DFT results

## NH2 on Ru(0001) + 1.9 Me-amd/nm² precoverage, 1.59 nm² cell, Me-amd: N,N'-dimethylacetamidinate
RPBE//rev-vdW-DF2 results
remark: the same calculation in rev-vdW-DF2 missed its lab check on clean surfaces; the clean surface's cell may differ in width
shift in adsorption energy vs. the clean surface (positive if weaker): 0.12 eV

## MoCp2Cl2 adsorbed on Mo(110) precovered with 11.4 Si per nm², slab cell with a surface area of 1.75 nm²
optB88-vdW//rev-vdW-DF2 results
remark: the same calculation in rev-vdW-DF2 missed its lab check on clean surfaces; the surface itself rearranges; an adsorbed state may be short-lived; it may split as it lands; the clean surface was searched harder than the layer; it binds differently on the clean surface
shift in adsorption energy vs. the clean surface (positive if weaker): 1.84 eV

## Ir(C2H4)2(C5H7O2) on H-precovered Ir(211) (5.5 H per nm²), 1.82 nm² cell, acac: acetylacetonate
r2SCAN+rVV10//rev-vdW-DF2 results
remark: the same calculation in rev-vdW-DF2 missed its lab check on clean surfaces; it may split as it lands
shift in adsorption energy vs. the clean surface (positive if weaker): 1.30 eV